Computed values

Compound, System, Functional, Remark, Harmonic wavenumber (intensity-weighted mean) [cm-1]
hydrogen-terminated silicon (100)-(2×1) with one hydrogen atom at each end of every dimer, "band of the symmetric C-H stretch of CH3 bonded to Si (3 modes per cell) at the reacting site after the step Si-H* + SiMe3(NMe2) → Si-SiMe3* + HNMe2, 1.2 nm² cell", rev-vdW-DF2, the product may have lower forms, 2928